Simulation summary

With r2SCAN+U+rVV10, we obtain for TaMo2O8 (space group Cm) a formation energy from the elements of -2.3 eV/atom.